Relaxed structures from a DFT study of BCl3 adsorbed on fluorinated α-Al2O3(1-102), with 8.2 terminal F and 8.2 bridging F per nm²

They can include metastable forms and reference structures, such as a clean host or a free molecule. Learned potentials proposed many of the starting structures, and made any amorphous part.

A slab (Al60BCl3F40O70), relaxed in r2SCAN+rVV10 with the first 60 atoms held:
174
Lattice="10.7983 0 0 0.6738 11.2722 0 0 0 33" pbc="T T F"
F 8.85 0.266 5
F 0.411 1.904 5.001
F 4.666 2.52 5.001
F 7.024 4.159 5.001
F 0.482 4.775 5.001
F 2.84 6.413 5.001
F 7.095 7.029 5
F 9.453 8.667 5.001
F 2.911 9.284 5.001
F 5.269 10.922 5.001
F 1.98 0.335 6.452
F 6.678 0.714 6.452
F 8.594 2.59 6.452
F 2.493 2.968 6.452
F 4.409 4.844 6.452
F 9.107 5.222 6.452
F 11.023 7.099 6.452
F 4.922 7.477 6.452
F 6.838 9.353 6.452
F 0.738 9.731 6.452
Al 8.525 0.551 6.565
Al 0.829 1.789 6.566
Al 4.34 2.805 6.566
Al 7.442 4.043 6.566
Al 10.954 5.06 6.566
Al 3.258 6.297 6.566
Al 6.769 7.314 6.565
Al 9.871 8.552 6.565
Al 2.585 9.569 6.565
Al 5.686 10.806 6.566
O 10.213 0.896 7.395
O 4.372 1.134 7.395
O 6.029 3.15 7.395
O 10.986 3.389 7.395
O 1.844 5.405 7.395
O 6.801 5.643 7.395
O 8.458 7.659 7.395
O 2.617 7.898 7.395
O 4.273 9.914 7.395
O 9.231 10.152 7.395
Al 2.865 0.33 8.176
Al 6.187 1.45 8.176
Al 9.479 2.585 8.176
Al 2.002 3.704 8.176
Al 5.295 4.839 8.176
Al 8.616 5.959 8.176
Al 1.11 7.094 8.176
Al 4.431 8.213 8.176
Al 7.724 9.348 8.176
Al 11.045 10.468 8.176
O 8.004 1.367 8.489
O 1.796 1.802 8.488
O 3.819 3.622 8.489
O 8.411 4.057 8.489
O 10.433 5.876 8.489
O 4.226 6.311 8.489
O 6.248 8.13 8.489
O 10.84 8.565 8.489
O 2.063 10.385 8.489
O 6.655 10.82 8.489
O 10.092 2.149 9.848
O 1.308 3.98 9.848
O 5.908 4.41 9.849
O 7.922 6.245 9.848
O 1.729 6.67 9.849
O 5.49 1.725 9.851
O 3.742 8.491 9.854
O 8.334 8.921 9.856
O 10.349 10.741 9.854
O 4.151 11.173 9.851
Al 8.588 0.934 10.193
Al 1.102 2.057 10.19
Al 4.404 3.189 10.193
Al 7.722 4.305 10.198
Al 11.02 5.436 10.185
Al 3.545 6.557 10.192
Al 6.836 7.691 10.193
Al 10.15 8.81 10.188
Al 2.653 9.942 10.191
Al 5.969 11.07 10.191
O 7.096 0.091 10.922
O 1.23 0.348 10.917
O 2.909 2.348 10.912
O 7.842 2.593 10.908
O 9.532 4.589 10.864
O 3.656 4.85 10.891
O 5.35 6.861 10.921
O 10.282 7.113 10.906
O 1.16 9.114 10.926
O 6.094 9.367 10.928
Al 3.031 0.648 11.625
Al 6.351 1.776 11.63
Al 9.64 2.919 11.636
Al 2.172 4.027 11.628
Al 5.487 5.146 11.639
Al 8.784 6.255 11.62
Al 1.287 7.396 11.627
Al 4.607 8.525 11.648
Al 7.886 9.65 11.641
Al 11.207 10.791 11.625
O 4.841 0.54 11.972
O 9.45 0.969 11.975
O 0.659 2.802 11.976
O 5.26 3.214 11.978
O 7.29 5.037 11.971
O 1.093 5.484 11.972
O 3.1 7.307 11.979
O 7.717 7.74 12.001
O 9.708 9.556 11.981
O 3.514 9.988 11.978
O 9.403 5.792 13.233
O 2.344 0.893 13.34
O 6.918 1.331 13.346
O 8.951 3.151 13.33
O 2.736 3.576 13.337
O 4.708 5.373 13.276
O 0.601 7.65 13.358
O 5.202 8.102 13.361
O 7.226 9.939 13.359
O 0.997 10.35 13.352
Al 5.435 0.144 13.638
Al 8.741 1.298 13.631
Al 1.28 2.377 13.639
Al 11.12 5.755 13.623
Al 3.725 6.837 13.637
Al 10.342 9.116 13.619
Al 2.824 10.268 13.644
Al 4.574 3.53 13.658
Al 7.953 4.755 13.749
Al 7.06 7.866 13.706
O 10.581 1.587 14.428
O 2.18 6.075 14.441
O 7.033 6.243 14.372
O 2.979 8.574 14.42
O 4.633 10.588 14.433
O 9.592 10.865 14.415
O 4.725 1.795 14.451
O 6.351 3.822 14.477
O 0.529 4.097 14.462
O 8.884 8.375 14.515
Al 8.12 9.998 15.036
Al 2.222 4.406 15.246
Al 1.601 7.658 15.224
Al 4.695 8.882 15.187
Al 11.284 11.21 15.205
Al 3.308 0.916 15.258
Al 6.418 2.184 15.261
Al 9.908 3.191 15.251
F 6.363 0.084 15.434
F 8.251 1.945 15.373
F 2.152 2.369 15.38
F 4.039 4.227 15.371
F 8.742 4.495 15.398
Al 5.809 5.415 15.352
F 4.582 6.842 15.365
F 6.55 8.746 15.367
F 11.21 9.13 15.402
F 2.315 11.014 15.385
F 10.695 6.763 15.615
Al 9.331 7.806 16.287
F 8.672 9.494 16.635
F 10.209 0.033 16.794
F 3.68 0.788 16.84
F 10.375 2.931 16.803
F 1.911 4.713 16.825
F 8.178 6.801 16.841
F 2.079 7.59 16.798
F 4.42 9.158 16.776
F 6.123 2.346 16.857
F 5.965 5.242 16.963
Cl 10.493 8.284 18.302
Cl 10.407 5.275 18.688
B 0.423 6.738 18.988
Cl 1.79 6.967 19.982

A slab (Al60BCl3F40O70), relaxed in r2SCAN+rVV10 with the first 60 atoms held:
174
Lattice="10.7983 0 0 0.6738 11.2722 0 0 0 33" pbc="T T F"
F 8.85 0.266 5
F 0.411 1.904 5.001
F 4.666 2.52 5.001
F 7.024 4.159 5.001
F 0.482 4.775 5.001
F 2.84 6.413 5.001
F 7.095 7.029 5
F 9.453 8.667 5.001
F 2.911 9.284 5.001
F 5.269 10.922 5.001
F 1.98 0.335 6.452
F 6.678 0.714 6.452
F 8.594 2.59 6.452
F 2.493 2.968 6.452
F 4.409 4.844 6.452
F 9.107 5.222 6.452
F 11.023 7.099 6.452
F 4.922 7.477 6.452
F 6.838 9.353 6.452
F 0.738 9.731 6.452
Al 8.525 0.551 6.565
Al 0.829 1.789 6.566
Al 4.34 2.805 6.566
Al 7.442 4.043 6.566
Al 10.954 5.06 6.566
Al 3.258 6.297 6.566
Al 6.769 7.314 6.565
Al 9.871 8.552 6.565
Al 2.585 9.569 6.565
Al 5.686 10.806 6.566
O 10.213 0.896 7.395
O 4.372 1.134 7.395
O 6.029 3.15 7.395
O 10.986 3.389 7.395
O 1.844 5.405 7.395
O 6.801 5.643 7.395
O 8.458 7.659 7.395
O 2.617 7.898 7.395
O 4.273 9.914 7.395
O 9.231 10.152 7.395
Al 2.865 0.33 8.176
Al 6.187 1.45 8.176
Al 9.479 2.585 8.176
Al 2.002 3.704 8.176
Al 5.295 4.839 8.176
Al 8.616 5.959 8.176
Al 1.11 7.094 8.176
Al 4.431 8.213 8.176
Al 7.724 9.348 8.176
Al 11.045 10.468 8.176
O 8.004 1.367 8.489
O 1.796 1.802 8.488
O 3.819 3.622 8.489
O 8.411 4.057 8.489
O 10.433 5.876 8.489
O 4.226 6.311 8.489
O 6.248 8.13 8.489
O 10.84 8.565 8.489
O 2.063 10.385 8.489
O 6.655 10.82 8.489
O 10.092 2.149 9.849
O 1.309 3.981 9.849
O 5.907 4.409 9.849
O 7.921 6.244 9.846
O 1.73 6.67 9.849
O 5.489 1.724 9.851
O 3.743 8.491 9.854
O 8.334 8.922 9.855
O 10.35 10.742 9.854
O 4.15 11.173 9.853
Al 8.588 0.934 10.193
Al 1.103 2.058 10.191
Al 4.403 3.189 10.193
Al 7.721 4.304 10.198
Al 11.02 5.435 10.186
Al 3.546 6.556 10.193
Al 6.836 7.691 10.193
Al 10.15 8.81 10.187
Al 2.653 9.943 10.192
Al 5.968 11.071 10.191
O 7.096 0.091 10.922
O 1.23 0.348 10.921
O 2.909 2.348 10.913
O 7.842 2.592 10.908
O 9.532 4.588 10.863
O 3.657 4.851 10.895
O 5.35 6.861 10.923
O 10.282 7.113 10.903
O 1.161 9.115 10.928
O 6.092 9.367 10.928
Al 3.03 0.648 11.628
Al 6.35 1.775 11.631
Al 9.641 2.919 11.636
Al 2.171 4.029 11.631
Al 5.486 5.144 11.641
Al 8.784 6.254 11.616
Al 1.289 7.394 11.626
Al 4.607 8.525 11.648
Al 7.886 9.651 11.639
Al 11.207 10.791 11.626
O 4.84 0.539 11.974
O 9.45 0.968 11.977
O 0.66 2.801 11.977
O 5.259 3.213 11.98
O 7.289 5.035 11.967
O 1.092 5.484 11.977
O 3.103 7.306 11.98
O 7.716 7.74 11.995
O 9.709 9.558 11.976
O 3.513 9.988 11.981
O 9.401 5.791 13.228
O 2.343 0.893 13.346
O 6.916 1.329 13.349
O 8.948 3.15 13.328
O 2.739 3.574 13.337
O 4.711 5.372 13.285
O 0.608 7.654 13.349
O 5.203 8.104 13.363
O 7.227 9.939 13.359
O 0.993 10.345 13.366
Al 5.437 0.141 13.64
Al 8.738 1.299 13.631
Al 1.282 2.383 13.642
Al 11.115 5.762 13.634
Al 3.726 6.837 13.637
Al 10.343 9.113 13.609
Al 2.824 10.267 13.648
Al 4.569 3.525 13.66
Al 7.953 4.752 13.745
Al 7.062 7.865 13.7
O 10.58 1.591 14.429
O 2.192 6.076 14.448
O 7.03 6.241 14.36
O 2.982 8.575 14.421
O 4.634 10.588 14.435
O 9.591 10.864 14.417
O 4.725 1.793 14.456
O 6.347 3.819 14.475
O 0.531 4.095 14.461
O 8.882 8.368 14.488
Al 8.123 9.991 15.04
Al 1.612 7.653 15.228
Al 4.701 8.883 15.186
Al 11.281 11.218 15.201
Al 3.306 0.916 15.26
Al 6.418 2.183 15.262
Al 9.912 3.193 15.256
Al 2.213 4.412 15.265
Al 5.799 5.414 15.332
F 6.368 0.076 15.439
F 8.25 1.944 15.373
F 2.152 2.369 15.385
F 4.032 4.229 15.383
F 8.741 4.493 15.395
F 4.582 6.844 15.367
F 6.563 8.745 15.366
F 11.157 9.08 15.42
F 2.31 11.005 15.386
F 10.702 6.703 15.547
Al 9.381 7.801 16.227
F 8.719 9.464 16.626
F 10.216 0.019 16.791
F 3.677 0.785 16.842
F 10.37 2.924 16.808
F 1.859 4.73 16.831
F 8.187 6.801 16.759
F 2.038 7.673 16.811
F 4.446 9.152 16.779
F 6.125 2.349 16.858
F 5.997 5.259 16.944
Cl 10.381 7.744 18.346
Cl 9.372 4.956 18.977
B 9.036 6.625 19.015
Cl 7.719 7.395 19.788

A slab (Al60BCl3F40O70), relaxed in r2SCAN+rVV10 with the first 60 atoms held:
174
Lattice="10.7983 0 0 0.6738 11.2722 0 0 0 33" pbc="T T F"
F 8.85 0.266 5
F 0.411 1.904 5.001
F 4.666 2.52 5.001
F 7.024 4.159 5.001
F 0.482 4.775 5.001
F 2.84 6.413 5.001
F 7.095 7.029 5
F 9.453 8.667 5.001
F 2.911 9.284 5.001
F 5.269 10.922 5.001
F 1.98 0.335 6.452
F 6.678 0.714 6.452
F 8.594 2.59 6.452
F 2.493 2.968 6.452
F 4.409 4.844 6.452
F 9.107 5.222 6.452
F 11.023 7.099 6.452
F 4.922 7.477 6.452
F 6.838 9.353 6.452
F 0.738 9.731 6.452
Al 8.525 0.551 6.565
Al 0.829 1.789 6.566
Al 4.34 2.805 6.566
Al 7.442 4.043 6.566
Al 10.954 5.06 6.566
Al 3.258 6.297 6.566
Al 6.769 7.314 6.565
Al 9.871 8.552 6.565
Al 2.585 9.569 6.565
Al 5.686 10.806 6.566
O 10.213 0.896 7.395
O 4.372 1.134 7.395
O 6.029 3.15 7.395
O 10.986 3.389 7.395
O 1.844 5.405 7.395
O 6.801 5.643 7.395
O 8.458 7.659 7.395
O 2.617 7.898 7.395
O 4.273 9.914 7.395
O 9.231 10.152 7.395
Al 2.865 0.33 8.176
Al 6.187 1.45 8.176
Al 9.479 2.585 8.176
Al 2.002 3.704 8.176
Al 5.295 4.839 8.176
Al 8.616 5.959 8.176
Al 1.11 7.094 8.176
Al 4.431 8.213 8.176
Al 7.724 9.348 8.176
Al 11.045 10.468 8.176
O 8.004 1.367 8.489
O 1.796 1.802 8.488
O 3.819 3.622 8.489
O 8.411 4.057 8.489
O 10.433 5.876 8.489
O 4.226 6.311 8.489
O 6.248 8.13 8.489
O 10.84 8.565 8.489
O 2.063 10.385 8.489
O 6.655 10.82 8.489
O 10.093 2.15 9.846
O 1.31 3.984 9.85
O 7.915 6.245 9.85
O 1.732 6.667 9.847
O 5.49 1.724 9.851
O 5.905 4.411 9.85
O 3.748 8.49 9.853
O 8.332 8.919 9.861
O 10.345 10.74 9.854
O 4.153 11.17 9.851
Al 8.592 0.933 10.193
Al 1.104 2.057 10.191
Al 4.4 3.187 10.19
Al 7.721 4.307 10.199
Al 11.014 5.438 10.191
Al 3.544 6.561 10.193
Al 6.837 7.694 10.195
Al 10.152 8.809 10.189
Al 2.651 9.938 10.189
Al 5.97 11.066 10.191
O 7.098 0.089 10.926
O 1.233 0.347 10.912
O 2.91 2.35 10.913
O 7.84 2.593 10.904
O 9.525 4.588 10.862
O 3.663 4.858 10.916
O 5.353 6.862 10.93
O 10.271 7.108 10.88
O 1.159 9.114 10.91
O 6.098 9.364 10.937
Al 3.025 0.644 11.622
Al 6.357 1.769 11.622
Al 9.642 2.921 11.632
Al 2.153 4.043 11.629
Al 5.487 5.149 11.637
Al 8.787 6.26 11.62
Al 1.277 7.391 11.618
Al 7.898 9.646 11.65
Al 11.207 10.787 11.625
Al 4.612 8.521 11.653
O 4.843 0.536 11.966
O 9.452 0.972 11.971
O 0.66 2.8 11.972
O 5.259 3.213 11.968
O 7.283 5.039 11.977
O 1.082 5.488 11.986
O 3.102 7.311 11.972
O 7.724 7.742 12.026
O 9.711 9.554 11.995
O 3.517 9.981 11.98
O 9.395 5.796 13.228
O 2.349 0.897 13.338
O 6.922 1.33 13.348
O 8.952 3.149 13.32
O 2.738 3.581 13.33
O 4.729 5.389 13.332
O 0.589 7.663 13.281
O 1.009 10.373 13.331
O 5.198 8.09 13.377
O 7.238 9.932 13.374
Al 5.429 0.124 13.626
Al 8.764 1.302 13.632
Al 1.273 2.38 13.637
Al 4.543 3.46 13.617
Al 3.672 6.888 13.642
Al 10.37 9.096 13.641
Al 2.815 10.249 13.641
Al 7.984 4.746 13.743
Al 11.102 5.832 13.691
Al 7.077 7.874 13.739
O 10.586 1.592 14.436
O 4.714 1.781 14.42
O 6.346 3.801 14.432
O 7.05 6.237 14.405
O 4.632 10.581 14.424
O 9.606 10.875 14.415
O 0.538 4.095 14.458
O 2.223 6.087 14.456
O 2.981 8.558 14.452
O 8.911 8.396 14.632
Al 8.136 10.034 15.048
Al 5.666 5.39 15.065
Al 3.291 0.906 15.239
Al 6.431 2.148 15.196
Al 2.206 4.416 15.231
Al 4.693 8.898 15.201
Al 11.298 11.198 15.206
Al 9.939 3.195 15.28
F 11.319 9.161 15.328
F 6.344 0.113 15.416
F 8.251 1.942 15.372
F 2.16 2.371 15.369
F 4.058 4.216 15.356
F 8.737 4.475 15.396
F 10.823 6.633 15.44
F 4.614 6.821 15.415
Al 1.609 7.623 15.404
F 6.541 8.739 15.364
F 2.338 11.024 15.384
Al 9.284 7.99 16.515
F 8.549 9.65 16.702
F 10.215 0.072 16.783
F 3.714 0.817 16.813
F 6.095 2.398 16.784
F 10.387 2.962 16.835
F 1.983 4.672 16.832
F 4.485 9.19 16.797
F 5.854 5.006 16.858
F 2.321 7.548 16.867
F 10.63 8.185 17.432
Cl 7.981 6.702 17.486
B 5.536 5.141 18.246
Cl 4.335 6.28 18.6
Cl 6.397 4.125 19.296

A slab (Al60F40O70), relaxed in r2SCAN+rVV10 with the first 60 atoms held:
170
Lattice="10.7983 0 0 0.6738 11.2722 0 0 0 29" pbc="T T F"
F 8.85 0.266 5
F 0.411 1.904 5.001
F 4.666 2.52 5.001
F 7.024 4.159 5.001
F 0.482 4.775 5.001
F 2.84 6.413 5.001
F 7.095 7.029 5
F 9.453 8.667 5.001
F 2.911 9.284 5.001
F 5.269 10.922 5.001
F 1.98 0.335 6.452
F 6.678 0.714 6.452
F 8.594 2.59 6.452
F 2.493 2.968 6.452
F 4.409 4.844 6.452
F 9.107 5.222 6.452
F 11.023 7.099 6.452
F 4.922 7.477 6.452
F 6.838 9.353 6.452
F 0.738 9.731 6.452
Al 8.525 0.551 6.565
Al 0.829 1.789 6.566
Al 4.34 2.805 6.566
Al 7.442 4.043 6.566
Al 10.954 5.06 6.566
Al 3.258 6.297 6.566
Al 6.769 7.314 6.565
Al 9.871 8.552 6.565
Al 2.585 9.569 6.565
Al 5.686 10.806 6.566
O 10.213 0.896 7.395
O 4.372 1.134 7.395
O 6.029 3.15 7.395
O 10.986 3.389 7.395
O 1.844 5.405 7.395
O 6.801 5.643 7.395
O 8.458 7.659 7.395
O 2.617 7.898 7.395
O 4.273 9.914 7.395
O 9.231 10.152 7.395
Al 2.865 0.33 8.176
Al 6.187 1.45 8.176
Al 9.479 2.585 8.176
Al 2.002 3.704 8.176
Al 5.295 4.839 8.176
Al 8.616 5.959 8.176
Al 1.11 7.094 8.176
Al 4.431 8.213 8.176
Al 7.724 9.348 8.176
Al 11.045 10.468 8.176
O 8.004 1.367 8.489
O 1.796 1.802 8.488
O 3.819 3.622 8.489
O 8.411 4.057 8.489
O 10.433 5.876 8.489
O 4.226 6.311 8.489
O 6.248 8.13 8.489
O 10.84 8.565 8.489
O 2.063 10.385 8.489
O 6.655 10.82 8.489
O 10.091 2.151 9.849
O 1.309 3.979 9.848
O 7.92 6.241 9.847
O 1.73 6.669 9.848
O 5.49 1.725 9.853
O 5.908 4.41 9.852
O 3.741 8.49 9.855
O 8.334 8.922 9.853
O 10.349 10.744 9.852
O 4.152 11.174 9.852
Al 8.587 0.935 10.194
Al 1.102 2.057 10.19
Al 4.406 3.189 10.194
Al 7.721 4.305 10.198
Al 11.02 5.434 10.184
Al 3.545 6.555 10.193
Al 6.835 7.689 10.192
Al 10.15 8.81 10.187
Al 2.653 9.944 10.191
Al 5.968 11.072 10.192
O 7.095 0.092 10.923
O 1.232 0.35 10.915
O 2.911 2.348 10.911
O 7.839 2.594 10.909
O 9.531 4.589 10.867
O 3.66 4.852 10.901
O 5.346 6.861 10.924
O 10.281 7.111 10.902
O 1.16 9.113 10.92
O 6.091 9.368 10.927
Al 3.032 0.648 11.63
Al 6.351 1.775 11.638
Al 9.64 2.916 11.64
Al 2.174 4.021 11.629
Al 5.483 5.146 11.647
Al 8.787 6.253 11.621
Al 1.285 7.397 11.625
Al 4.602 8.527 11.645
Al 7.887 9.653 11.637
Al 11.208 10.796 11.618
O 4.843 0.541 11.978
O 9.447 0.968 11.976
O 0.66 2.799 11.978
O 5.26 3.217 11.985
O 7.289 5.044 11.981
O 1.098 5.48 11.969
O 3.097 7.306 11.983
O 7.707 7.735 11.981
O 9.707 9.555 11.973
O 3.513 9.988 11.981
O 9.411 5.789 13.238
O 2.346 0.895 13.345
O 8.947 3.148 13.327
O 2.74 3.576 13.333
O 4.721 5.387 13.306
O 0.595 7.644 13.348
O 0.999 10.353 13.334
O 6.921 1.323 13.357
O 5.195 8.106 13.361
O 7.22 9.929 13.361
Al 5.441 0.138 13.647
Al 8.747 1.294 13.639
Al 1.28 2.38 13.648
Al 11.137 5.749 13.616
Al 3.704 6.848 13.649
Al 10.359 9.121 13.605
Al 2.819 10.272 13.648
Al 4.564 3.522 13.664
Al 7.031 7.878 13.666
Al 7.961 4.745 13.75
O 10.576 1.578 14.433
O 7.069 6.271 14.407
O 8.849 8.337 14.43
O 2.975 8.575 14.43
O 4.635 10.587 14.439
O 9.588 10.842 14.418
O 4.732 1.791 14.458
O 6.353 3.828 14.466
O 0.533 4.091 14.464
O 2.167 6.085 14.47
Al 8.132 9.972 15.058
Al 4.69 8.889 15.201
Al 11.277 11.2 15.226
Al 3.312 0.917 15.27
Al 6.425 2.195 15.264
Al 9.92 3.184 15.282
Al 2.205 4.412 15.291
Al 5.782 5.42 15.31
Al 1.598 7.678 15.272
F 8.254 1.946 15.378
F 2.156 2.371 15.384
F 4.029 4.229 15.38
F 8.752 4.495 15.397
F 4.57 6.858 15.367
F 6.568 8.739 15.379
F 11.198 9.138 15.365
F 2.306 11.009 15.385
F 6.385 0.052 15.456
F 10.664 6.761 15.619
Al 9.169 7.61 16.071
F 8.774 9.29 16.609
F 10.163 0.044 16.796
F 3.685 0.779 16.846
F 10.412 2.927 16.817
F 1.865 4.742 16.85
F 4.432 9.159 16.788
F 6.11 2.353 16.852
F 6.006 5.283 16.913
F 1.972 7.695 16.861
F 8.386 6.664 17.114
